AM05 gives WC-type MoC a mean atomic volume of 10.1 Å³ per atom.